Calculated properties

DFT (r2SCAN) predicts that trigonal La3In2Al (space group P-3m1, No. 164) has an unscreened Drude ħω_p of 3.04 eV, a minimum unscreened plasma energy over polarizations of 2.81 eV, a lowest plasmon energy of 11.66 eV, a localised surface plasmon Q factor (−ε1/ε2) for 633 nm light of 0.09, a total solar absorptance of an opaque surface of 38 % and a luminous transmittance T_lum for a 10 nm thin film of 19 %.

DFT (r2SCAN) gives FeRh6Ir (space group Fm-3m) an unscreened Drude ħω_p of 6.46 eV, a minimum unscreened plasma energy over polarizations of 6.14 eV, a lowest plasmon energy of 8.94 eV, a localised surface plasmon Q factor (−ε1/ε2) for 633 nm light of 0.94, a total solar absorptance of an opaque surface of 19 % and a luminous transmittance T_lum for a 10 nm thin film of 10 %.